Relaxed structures from a DFT study of interstitial Si at the C core of the 90° Shockley partial in SiC (F-43m)

They can include metastable forms and reference structures, such as a clean host or a free molecule. Learned potentials proposed many of the starting structures, and made any amorphous part.

The defect in the perfect supercell (C288Si289, charge -2), relaxed in r2SCAN:
577
Lattice="16.0065 -15.0911 0 16.0065 15.0911 0 0 0 12.3218" pbc="T T T"
Si 17.783 -12.576 -0.001
C 17.781 -10.691 0
Si 19.559 -10.063 0.001
C 14.224 -8.175 -0.001
C 19.557 -8.177 0.002
Si 16.003 -7.547 0.001
Si 21.332 -7.549 0.004
C 10.668 -5.66 -0.001
C 16.003 -5.661 0.001
C 21.329 -5.662 0.005
Si 12.447 -5.032 0
Si 17.781 -5.032 0.002
Si 23.092 -5.026 0.015
C 12.447 -3.146 0.001
C 17.782 -3.147 0.001
C 23.114 -3.143 0
C 28.458 -3.1 0.002
Si 8.89 -2.517 -0.001
Si 14.226 -2.518 0.001
Si 19.56 -2.517 0.001
Si 24.881 -2.495 0.011
C 8.89 -0.631 0
C 14.226 -0.632 0.001
C 19.561 -0.631 0
C 24.894 -0.62 -0.001
Si 5.332 -0.004 -0.001
Si 10.668 -0.004 0.001
Si 16.005 -0.005 0.001
Si 21.338 0 -0.001
C 5.33 1.881 0
C 10.668 1.884 0.002
C 16.006 1.881 0.001
Si 7.107 2.506 0.003
Si 12.447 2.506 0.001
Si 17.784 2.511 0
C 7.103 4.391 0.003
C 12.448 4.407 0.002
C 17.785 4.398 -0.001
Si 8.875 5.002 0.008
Si 14.238 5.001 0.01
C 8.847 6.894 0.009
C 14.253 6.894 0.031
Si 16.032 7.54 0.007
Si 14.245 12.597 0.001
Si 10.586 7.427 0.141
Si 12.528 10.175 0.137
Si 15.115 -12.576 1.538
C 15.114 -10.69 1.539
C 20.447 -10.693 1.542
Si 11.557 -10.061 1.538
Si 16.892 -10.062 1.54
C 11.557 -8.175 1.538
C 16.891 -8.176 1.541
C 22.218 -8.179 1.546
Si 13.335 -7.547 1.54
Si 18.669 -7.548 1.542
C 8.001 -5.66 1.538
C 13.336 -5.661 1.54
C 18.668 -5.662 1.543
C 24.011 -5.665 1.533
Si 9.779 -5.032 1.539
Si 15.114 -5.032 1.541
Si 20.443 -5.031 1.545
C 4.444 -3.146 1.537
C 9.779 -3.146 1.54
C 15.115 -3.147 1.541
C 20.448 -3.146 1.542
C 25.79 -3.149 1.529
Si 6.222 -2.517 1.539
Si 11.558 -2.518 1.541
Si 16.893 -2.518 1.542
Si 22.224 -2.513 1.543
C 0.888 -0.629 1.537
C 6.222 -0.632 1.54
C 11.558 -0.632 1.541
C 16.894 -0.633 1.541
C 22.228 -0.629 1.539
C 27.563 -0.62 1.539
Si 2.666 -0.001 1.539
Si 8 -0.004 1.541
Si 13.337 -0.004 1.541
Si 18.672 -0.003 1.54
Si 24.003 0.004 1.54
Si 29.344 0.005 1.539
C 2.664 1.885 1.539
C 7.999 1.882 1.542
C 13.337 1.884 1.541
C 18.673 1.883 1.54
C 24.006 1.888 1.538
C 29.343 1.889 1.537
Si 4.442 2.512 1.541
Si 9.778 2.506 1.545
Si 15.118 2.505 1.543
Si 20.451 2.513 1.538
Si 25.785 2.517 1.537
C 9.777 4.394 1.544
C 15.12 4.391 1.546
C 20.451 4.4 1.538
C 25.785 4.403 1.537
Si 6.216 5.024 1.545
Si 16.899 5.024 1.541
Si 22.229 5.029 1.537
C 16.902 6.912 1.543
C 22.23 6.916 1.537
Si 18.679 7.543 1.54
Si 24.008 7.545 1.538
C 18.671 9.43 1.536
Si 20.451 10.059 1.536
C 15.118 11.948 1.538
Si 16.898 12.578 1.539
Si 23.984 -7.551 1.561
Si 25.767 -5.02 1.571
Si 27.559 -2.494 1.555
Si 11.56 5.001 1.556
C 11.572 6.894 1.578
Si 13.346 7.535 1.555
C 13.359 9.421 1.573
Si 15.14 10.065 1.55
C 16.003 -13.205 3.078
Si 17.782 -12.578 3.08
C 12.446 -10.689 3.078
C 17.781 -10.691 3.08
Si 14.224 -10.062 3.079
Si 19.559 -10.063 3.082
C 8.89 -8.174 3.078
C 14.224 -8.175 3.08
C 19.556 -8.177 3.083
Si 10.668 -7.546 3.079
Si 16.002 -7.547 3.081
Si 21.332 -7.548 3.086
C 10.668 -5.66 3.079
C 16.002 -5.661 3.082
C 21.34 -5.662 3.081
Si 7.112 -5.032 3.078
Si 12.447 -5.032 3.08
Si 17.781 -5.032 3.083
Si 23.115 -5.029 3.085
C 7.112 -3.146 3.079
C 12.447 -3.147 3.081
C 17.782 -3.147 3.082
C 23.118 -3.146 3.079
C 28.454 -3.142 3.078
Si 3.556 -2.516 3.078
Si 8.89 -2.517 3.08
Si 14.226 -2.518 3.081
Si 19.56 -2.517 3.082
Si 24.893 -2.516 3.082
C 3.555 -0.63 3.079
C 8.89 -0.632 3.081
C 14.226 -0.633 3.081
C 19.561 -0.631 3.081
C 24.897 -0.631 3.075
C 30.232 -0.628 3.077
Si -0.002 0 3.078
Si 5.333 -0.002 3.08
Si 10.669 -0.004 3.082
Si 16.005 -0.005 3.082
Si 21.338 -0.001 3.08
Si 26.673 0.005 3.08
C 5.332 1.884 3.081
C 10.669 1.881 3.083
C 16.006 1.88 3.082
C 21.339 1.885 3.079
C 26.673 1.889 3.077
Si 7.11 2.512 3.082
Si 12.449 2.505 3.085
Si 17.784 2.511 3.08
Si 23.117 2.515 3.078
Si 28.453 2.516 3.078
C 7.109 4.398 3.083
C 12.451 4.39 3.087
C 17.785 4.397 3.08
C 23.118 4.401 3.078
Si 8.886 5.023 3.086
Si 14.229 5.022 3.084
Si 19.563 5.028 3.079
Si 24.896 5.03 3.077
C 8.887 6.912 3.084
C 14.23 6.91 3.083
C 19.565 6.915 3.078
Si 10.661 7.54 3.103
Si 16.011 7.542 3.081
Si 21.342 7.544 3.078
C 10.673 9.426 3.073
C 16.013 9.429 3.082
C 21.341 9.431 3.076
Si 12.447 10.067 3.1
Si 17.79 10.06 3.08
C 17.785 11.946 3.078
Si 14.228 12.579 3.08
Si 15.114 -12.576 4.618
C 15.113 -10.69 4.619
C 20.448 -10.692 4.622
Si 11.557 -10.061 4.618
Si 16.892 -10.062 4.62
C 11.557 -8.175 4.619
C 16.89 -8.176 4.621
C 22.225 -8.177 4.623
Si 8.001 -7.546 4.618
Si 13.335 -7.547 4.62
Si 18.668 -7.547 4.622
Si 24 -7.549 4.623
C 8.001 -5.66 4.618
C 13.335 -5.661 4.621
C 18.672 -5.661 4.622
C 24.007 -5.662 4.622
Si 9.779 -5.032 4.62
Si 15.114 -5.032 4.622
Si 20.45 -5.031 4.622
Si 25.779 -5.027 4.62
C 4.446 -3.145 4.618
C 9.779 -3.146 4.62
C 15.114 -3.147 4.622
C 20.45 -3.146 4.621
C 25.787 -3.145 4.618
Si 6.223 -2.517 4.619
Si 11.558 -2.518 4.621
Si 16.893 -2.518 4.622
Si 22.227 -2.516 4.62
Si 27.563 -2.509 4.617
C 0.887 -0.63 4.617
C 6.223 -0.631 4.62
C 11.558 -0.633 4.622
C 16.894 -0.633 4.622
C 22.229 -0.631 4.619
C 27.563 -0.626 4.616
Si 2.666 -0.001 4.619
Si 8.001 -0.002 4.621
Si 13.338 -0.006 4.622
Si 18.672 -0.003 4.621
Si 24.006 -0.001 4.617
Si 29.342 0.002 4.617
C 2.665 1.885 4.62
C 8 1.883 4.622
C 13.339 1.878 4.622
C 18.673 1.883 4.62
C 24.007 1.885 4.617
C 29.342 1.887 4.617
Si 4.443 2.513 4.621
Si 9.779 2.51 4.622
Si 15.117 2.509 4.622
Si 20.451 2.514 4.619
Si 25.784 2.517 4.617
C 9.779 4.397 4.623
C 15.118 4.396 4.621
C 20.452 4.4 4.618
C 25.785 4.403 4.617
Si 6.22 5.027 4.622
Si 11.558 5.021 4.622
Si 16.897 5.026 4.62
Si 22.229 5.03 4.617
C 11.561 6.91 4.622
C 16.898 6.913 4.619
C 22.231 6.916 4.617
Si 13.339 7.541 4.62
Si 18.677 7.543 4.618
C 13.341 9.429 4.618
C 18.678 9.43 4.617
Si 15.121 10.062 4.617
Si 20.454 10.059 4.618
C 15.117 11.946 4.617
Si 16.896 12.576 4.617
Si 10.661 7.541 6.14
Si 12.447 10.068 6.137
C 16.004 -13.205 6.159
Si 17.782 -12.577 6.16
C 12.446 -10.689 6.158
C 17.781 -10.691 6.16
Si 14.225 -10.061 6.159
Si 19.559 -10.063 6.161
C 8.89 -8.174 6.158
C 14.224 -8.175 6.16
C 19.556 -8.176 6.161
Si 10.668 -7.546 6.159
Si 16.002 -7.547 6.161
Si 21.332 -7.548 6.16
C 10.668 -5.66 6.16
C 16.003 -5.661 6.161
C 21.34 -5.662 6.164
Si 7.112 -5.032 6.159
Si 12.447 -5.032 6.161
Si 17.781 -5.032 6.161
Si 23.116 -5.029 6.158
C 7.112 -3.146 6.16
C 12.447 -3.146 6.162
C 17.782 -3.147 6.162
C 23.118 -3.146 6.161
C 28.455 -3.142 6.155
Si 3.557 -2.516 6.158
Si 8.89 -2.517 6.16
Si 14.226 -2.518 6.163
Si 19.56 -2.517 6.161
Si 24.892 -2.514 6.154
C 3.555 -0.63 6.159
C 8.89 -0.632 6.161
C 14.226 -0.632 6.163
C 19.561 -0.631 6.16
C 24.897 -0.63 6.158
C 30.232 -0.628 6.157
Si -0.002 0 6.157
Si 5.333 -0.002 6.16
Si 10.669 -0.004 6.162
Si 16.005 -0.005 6.162
Si 21.338 -0.001 6.159
Si 26.673 0.006 6.154
C 5.332 1.884 6.161
C 10.669 1.882 6.162
C 16.006 1.88 6.161
C 21.34 1.885 6.158
C 26.673 1.89 6.156
Si 7.11 2.512 6.162
Si 12.449 2.505 6.16
Si 17.784 2.511 6.16
Si 23.117 2.515 6.157
Si 28.452 2.516 6.157
C 7.11 4.398 6.162
C 12.451 4.391 6.158
C 17.786 4.398 6.159
C 23.118 4.402 6.157
Si 8.886 5.024 6.159
Si 14.229 5.023 6.158
Si 19.563 5.028 6.158
Si 24.896 5.031 6.158
C 8.887 6.913 6.161
C 14.231 6.912 6.157
C 19.566 6.915 6.157
Si 16.011 7.543 6.156
Si 21.342 7.544 6.157
C 10.674 9.427 6.166
C 16.014 9.43 6.153
C 21.341 9.431 6.159
Si 17.791 10.061 6.155
C 17.785 11.946 6.157
Si 14.229 12.58 6.153
Si 15.115 -12.575 7.698
C 15.114 -10.69 7.7
C 20.447 -10.693 7.702
Si 11.557 -10.061 7.698
Si 16.892 -10.062 7.701
C 11.557 -8.175 7.699
C 16.891 -8.176 7.702
C 22.218 -8.179 7.7
Si 8.001 -7.546 7.698
Si 13.336 -7.547 7.7
Si 18.669 -7.548 7.702
Si 23.984 -7.55 7.684
C 8.001 -5.66 7.699
C 13.336 -5.661 7.701
C 18.668 -5.662 7.701
C 24.011 -5.664 7.71
Si 9.779 -5.032 7.7
Si 15.114 -5.032 7.702
Si 20.444 -5.031 7.699
Si 25.767 -5.017 7.668
C 4.444 -3.146 7.699
C 9.779 -3.146 7.701
C 15.115 -3.147 7.702
C 20.448 -3.146 7.701
C 25.79 -3.147 7.705
Si 6.223 -2.517 7.7
Si 11.558 -2.517 7.702
Si 16.893 -2.518 7.702
Si 22.224 -2.513 7.697
Si 27.559 -2.492 7.678
C 0.888 -0.628 7.698
C 6.222 -0.631 7.7
C 11.558 -0.631 7.703
C 16.894 -0.632 7.702
C 22.228 -0.629 7.698
C 27.563 -0.618 7.693
Si 2.666 -0.001 7.699
Si 8 -0.004 7.701
Si 13.337 -0.004 7.703
Si 18.672 -0.002 7.701
Si 24.003 0.005 7.694
Si 29.344 0.006 7.694
C 2.665 1.885 7.7
C 8 1.882 7.702
C 13.337 1.885 7.704
C 18.673 1.883 7.7
C 24.006 1.889 7.696
C 29.343 1.889 7.697
Si 4.443 2.513 7.701
Si 9.778 2.507 7.701
Si 15.119 2.506 7.7
Si 20.451 2.513 7.699
Si 25.784 2.517 7.697
C 9.778 4.396 7.702
C 15.121 4.392 7.696
C 20.452 4.4 7.698
C 25.785 4.403 7.698
Si 6.217 5.025 7.7
Si 11.56 5.003 7.689
Si 16.9 5.024 7.698
Si 22.229 5.029 7.698
C 11.573 6.896 7.666
C 16.903 6.913 7.693
C 22.23 6.916 7.698
Si 13.347 7.537 7.685
Si 18.68 7.543 7.696
C 13.36 9.424 7.663
C 18.672 9.43 7.698
Si 15.141 10.066 7.684
Si 20.452 10.06 7.699
C 15.118 11.949 7.695
Si 16.899 12.578 7.695
Si 10.585 7.429 9.102
Si 12.528 10.177 9.098
C 16.005 -13.203 9.239
Si 17.783 -12.576 9.24
C 12.446 -10.689 9.239
C 17.781 -10.69 9.241
Si 14.225 -10.061 9.24
Si 19.559 -10.063 9.242
C 8.89 -8.175 9.239
C 14.225 -8.175 9.241
C 19.557 -8.177 9.243
Si 10.668 -7.546 9.24
Si 16.003 -7.547 9.242
Si 21.332 -7.549 9.242
C 10.669 -5.66 9.24
C 16.003 -5.661 9.242
C 21.329 -5.662 9.24
Si 7.112 -5.032 9.239
Si 12.447 -5.032 9.241
Si 17.781 -5.032 9.242
Si 23.092 -5.025 9.228
C 7.112 -3.146 9.24
C 12.447 -3.146 9.242
C 17.782 -3.147 9.242
C 23.114 -3.143 9.239
C 28.458 -3.098 9.23
Si 3.556 -2.517 9.239
Si 8.89 -2.517 9.241
Si 14.226 -2.518 9.243
Si 19.56 -2.517 9.241
Si 24.881 -2.494 9.224
C 3.554 -0.631 9.239
C 8.89 -0.631 9.242
C 14.226 -0.632 9.243
C 19.561 -0.631 9.241
C 24.893 -0.619 9.235
C 30.236 -0.619 9.236
Si 0.002 0.005 9.237
Si 5.332 -0.003 9.241
Si 10.669 -0.004 9.242
Si 16.005 -0.004 9.242
Si 21.338 0 9.239
Si 26.673 0.007 9.235
C 5.33 1.882 9.242
C 10.668 1.884 9.243
C 16.006 1.882 9.242
C 21.34 1.885 9.239
C 26.674 1.89 9.237
Si 7.107 2.507 9.242
Si 12.447 2.507 9.245
Si 17.784 2.511 9.241
Si 23.117 2.516 9.238
Si 28.453 2.517 9.238
C 7.103 4.392 9.243
C 12.447 4.409 9.244
C 17.785 4.398 9.239
C 23.118 4.401 9.238
Si 8.875 5.002 9.239
Si 14.238 5.002 9.233
Si 19.563 5.028 9.239
Si 24.896 5.03 9.238
C 8.848 6.895 9.237
C 14.253 6.896 9.21
C 19.564 6.915 9.238
Si 16.034 7.541 9.23
Si 21.342 7.544 9.238
C 15.997 9.427 9.238
C 21.34 9.43 9.239
Si 17.789 10.062 9.239
C 17.782 11.945 9.238
Si 14.245 12.598 9.232
C 10.691 9.415 9.279
Si 15.115 -12.575 10.779
C 15.114 -10.689 10.78
C 20.447 -10.693 10.783
Si 11.557 -10.061 10.779
Si 16.892 -10.062 10.781
C 11.557 -8.175 10.78
C 16.891 -8.176 10.782
C 22.221 -8.179 10.784
Si 23.986 -7.555 10.784
Si 8.001 -7.547 10.779
Si 13.336 -7.547 10.781
Si 18.669 -7.548 10.783
C 8.001 -5.66 10.779
C 13.336 -5.661 10.782
C 18.669 -5.662 10.783
C 23.962 -5.669 10.783
Si 9.779 -5.032 10.78
Si 15.114 -5.032 10.782
Si 20.444 -5.031 10.783
Si 25.622 -4.916 10.779
C 4.444 -3.146 10.779
C 9.779 -3.146 10.781
C 15.115 -3.146 10.783
C 20.448 -3.146 10.782
C 25.778 -3.099 10.778
Si 6.223 -2.517 10.78
Si 11.558 -2.517 10.782
Si 16.893 -2.518 10.783
Si 22.223 -2.512 10.781
Si 27.564 -2.494 10.777
C 0.885 -0.631 10.778
C 6.222 -0.631 10.781
C 11.558 -0.631 10.783
C 16.894 -0.632 10.783
C 22.228 -0.629 10.78
C 27.564 -0.621 10.777
Si 2.666 -0.002 10.779
Si 8.001 -0.003 10.782
Si 13.337 -0.004 10.783
Si 18.672 -0.002 10.781
Si 24.003 0.005 10.778
Si 29.345 0.006 10.777
C 2.664 1.884 10.78
C 8.001 1.885 10.783
C 13.337 1.884 10.783
C 18.673 1.884 10.781
C 24.007 1.888 10.778
C 29.343 1.889 10.778
Si 4.442 2.511 10.782
Si 9.78 2.506 10.784
Si 15.118 2.506 10.783
Si 20.451 2.513 10.78
Si 25.785 2.517 10.778
C 9.778 4.407 10.784
C 15.118 4.395 10.782
C 20.451 4.4 10.779
C 25.785 4.402 10.778
Si 6.216 5.023 10.784
Si 11.557 4.989 10.784
Si 16.9 5.024 10.781
Si 22.229 5.029 10.778
C 16.899 6.913 10.78
C 22.23 6.916 10.778
C 11.557 6.962 10.782
Si 13.499 7.428 10.782
Si 18.679 7.543 10.779
Si 11.558 8.801 10.78
C 13.291 9.415 10.779
C 18.672 9.43 10.778
Si 15.152 10.073 10.778
Si 20.452 10.059 10.779
C 15.106 11.944 10.777
Si 16.899 12.575 10.778
C 16.005 -13.203 12.319
C 12.446 -10.689 12.319
Si 14.225 -10.061 12.32
C 8.89 -8.175 12.319
Si 10.668 -7.547 12.32
Si 7.112 -5.032 12.32
C 7.112 -3.146 12.32
Si 3.556 -2.517 12.319
C 3.554 -0.632 12.32
C 30.236 -0.62 12.318
Si 0.002 0.004 12.32
Si 26.674 0.006 12.319
C 21.34 1.885 12.32
C 26.674 1.889 12.318
Si 23.117 2.515 12.319
Si 28.453 2.517 12.319
C 23.118 4.401 12.319
Si 19.563 5.028 12.32
Si 24.896 5.03 12.319
C 19.564 6.915 12.319
Si 21.342 7.544 12.319
C 10.691 9.414 12.281
C 15.995 9.426 12.318
C 21.34 9.43 12.319
Si 17.788 10.061 12.317
C 17.782 11.945 12.318
